DFT results

Formula & System & Functional & Remark & Result \\
\hline
AbA BaB AcA BaB AbA polytype of 5-layer WSe$_{2}$ & bottom-up stacking notation, uppercase anions & DFT (LDA) & not checked against measurements & VBM energy with the top-side vacuum level set to zero -5.040 eV; conduction band minimum relative to the top vacuum level -4.082 eV \\
5-layer stack of MoS2 in AbA BcB AbA BcB CbC stacking & bottom-up stacking notation, uppercase anions & optB86b-vdW & not checked against measurements & VBM energy with the top-side vacuum level set to zero -5.525 eV; conduction band minimum relative to the top vacuum level -4.545 eV \\
5-layer stack of WS2 in AbA BcB CbC BcB CbC stacking & bottom-up stacking notation, uppercase anions & DFT (LDA) & not checked against measurements & VBM energy with the top-side vacuum level set to zero -5.299 eV; conduction band minimum relative to the top vacuum level -4.360 eV \\
pair of identically oriented InSe monolayers stacked as AbbA BccB & bottom-up stacking notation, uppercase anions & rev-vdW-DF2 & not checked against measurements & VBM energy with the top-side vacuum level set to zero -5.848 eV; conduction band minimum relative to the top vacuum level -4.894 eV \\
bilayer α-In$_{2}$Se$_{3}$ with oppositely polarized layers (tetrahedral sides inward) in AcBbA BcCaB registry & under +4% biaxial strain, stacking listed bottom to top, anions in uppercase & optB86b-vdW & not checked against measurements & VBM energy with the top-side vacuum level set to zero -6.597 eV; conduction band minimum relative to the top vacuum level -6.206 eV \\
a 3-layer stack of BN in Ab Bc Ab stacking & sites lettered from the bottom, anions in capitals & HSE06 on r2SCAN+rVV10 geometries & not checked against measurements & valence-band maximum (VBM) at K vs. vacuum above the slab -6.616 eV; layer-projected weight of the valence band maximum (VBM) on layer 1 from the bottom 50 %; layer-projected weight of the valence band maximum (VBM) on layer 2 from the bottom 0.00 %; layer-projected weight of the valence band maximum (VBM) on layer 3 from the bottom 50 %; vacuum-aligned CBM at M (top-side vacuum reference) -0.904 eV; CBM weight on layer 1 from the bottom 18 % \\